First-principles data

Within PBE, the point defect Zn<sub>Ag</sub> in elemental silver (1-in-27 replacement) is found to have a lattice parameter along the a axis of 4.141 Å, an average bond length at the dopant site (12 nearest neighbors) of 2.903 Å and a ΔV/V (per-atom volumes) of -0.674 %. BaZrO<sub>2</sub> (space group R3m) was studied in PBE, where its average volume per atom equals 21 Å^3/atom.